First-principles data

Cu2Ga2TeS3 (C2) | PET-MAD-S 1.6 (machine-learned potential) | transverse sound velocity v$_t$ of the polycrystalline aggregate 2.500 km s⁻¹ | Debye temperature derived from elastic moduli 303.7 K
HfPdSi (C2/m) | PBEsol | transverse sound velocity v$_t$ of the polycrystalline aggregate 2.817 km s⁻¹ | Debye temperature derived from elastic moduli 372.7 K
Ag2Ga2S3Te (C2) | PBEsol | transverse sound velocity v$_t$ of the polycrystalline aggregate 1.914 km s⁻¹ | Debye temperature derived from elastic moduli 225.9 K
Ba$_2$In$_6$BiSb (Amm2) | PET-OMat-S (machine-learned potential) (remark: doubtful: it relaxed to a cell whose proportions differ from the given one's by over 8%) | transverse sound velocity v$_t$ of the polycrystalline aggregate 0.758 km s⁻¹ | Debye temperature derived from elastic moduli 79.16 K